DFT results

Task: estimate the hybrid DFT (HSE06) result for a neutral Nb monovacancy (V<sub>Nb</sub>) in Mo<sub>2</sub>NbW in Fm-3m (32-atom cell).
Answer: average DOS within approximately ±0.4 eV of the Fermi level 0.506 states/eV per atom

Task: estimate the MACE-MPA-0 (machine-learned potential) result for Co<sub>2</sub>LaPSi in I4mm (remark: without LO-TO splitting).
Answer: ω<sub>max</sub>(Γ) 336 1/cm

Q: What does DFT (r2SCAN) give for a sheet of Mo<sub>3</sub>Re<sub>2</sub>S<sub>7</sub>Te<sub>3</sub> in Cm (1 layer) (remark: doubtful)?
A: The VBM depth below vacuum is 5.22 eV.

Task: estimate the hybrid DFT (HSE06) result for a (100) film of NbIr2Cu (about 8 Å thick ({110} on the underlying tetragonal axes), with Pd for the outermost Cu).
Answer: calculated energy band gap 0.00 eV

Task: estimate the hybrid DFT (HSE06) result for a neutral Li monovacancy (V<sub>Li</sub>) in BaLiP in P-6m2 (54-atom cell) (remark: doubtful).
Answer: total magnetization of the cell 1 Bohr magnetons

Experimentally, CuS2Sb (phase not stated) has an electron affinity of 3.43 eV (measured ionisation energy minus 300 K indirect gap, XPS and optical absorption).
Task: estimate the hybrid DFT (HSE06) result for the CuS<sub>2</sub>Sb(1 1 0) surface in C2/c (9.8 Å film) (remark: doubtful: this k-mesh is coarse for a metal).
Answer: electron affinity χ 4.42 eV

Q: What does DFT (r2SCAN) give for AgCo<sub>3</sub>Cu<sub>2</sub> in Pm?
A: The average DOS within approximately ±0.4 eV of the Fermi level is 0.660 states/eV per atom, the spin polarization near the Fermi level is -58.33 %, the Voigt–Reuss–Hill shear modulus is 43.98 GPa, the VRH Young's modulus is 120.8 GPa, the maximum spin magnetic moment on a single atom is 1.984 Bohr magnetons and the Poisson's ratio (Voigt–Reuss–Hill average) is 0.373.

Q: What does sX-LDA give for a sheet of Hf2SnS4Se2 in Cm (2 layers) (remark: doubtful)?
A: The VBM depth below vacuum is 6.66 eV.

Task: estimate the DFT-PBEsol result for the Al<sub>4</sub>AuBa<sub>2</sub>Pt(0 1 0) surface in Amm2 (8.5 Å film).
Answer: average DOS within approximately ±0.2 eV of the Fermi level 0.565 states/eV per atom

Task: estimate the DFT (r2SCAN) result for Hg substituting for Zn in Fe2ZnAl in I4/mmm (1 in 9).
Answer: average DOS within approximately ±0.4 eV of the Fermi level 0.561 states/eV per atom, spin polarization near the Fermi level -40.26 %, total magnetization of the cell 42.99 Bohr magnetons and maximum spin magnetic moment on a single atom 2.568 Bohr magnetons

Task: estimate the DFT-PBEsol result for the FeSc<sub>5</sub>Zn<sub>4</sub>(1 1 0) surface in P4/mmm (6.8 Å film).
Answer: surface energy 1.54 J/m^2

Task: estimate the DFT (r2SCAN) result for the KO<sub>6</sub>Pb<sub>2</sub>Ru(0 1 0) surface in P2<sub>1</sub>/c (6.3 Å film).
Answer: maximum spin magnetic moment on a single atom 0.668 Bohr magnetons